1. PtSn<sub>2</sub>HfS<sub>8</sub> (No. 156), +3.6% biaxial strain in the (0001) plane: r2SCAN+rVV10 strain normal to the (0001) plane -3.089 %
2. TaZr<sub>3</sub>Se<sub>8</sub> (No. 166): HSE06 (remark: doubtful: it includes the strain energy of another functional's geometry) formation energy -1.34 eV/atom